We ran GGA-PBEsol on a (110) film of MgTiZn2 (about 9 Å thick) and found that its electronic density of states near the Fermi level (within about 0.2 eV) is 0.796 states/eV per atom. We ran LDA on a neutral vacancy on the Ti sublattice (site 1 of 2) in Ti₄CuGaN₂ (P-6m2, #187) (supercell size: 32 atoms) and found that its electronic density of states near the Fermi level (within about 0.4 eV) is 0.626 states/eV per atom. When a (100) slab of Pt₅Cu₂Ga (Pbam, #55) (slab thickness = 8.1 Å) is calculated with HISS, the electronic density of states near the Fermi level (within about 0.2 eV) is 0.506 states/eV per atom. We ran GGA-PBEsol on a (100) slab of WCoNi₂ (I4/mmm, #139) (slab thickness = 3.5 Å) and found that its surface energy γ is 3.1 J/m^2.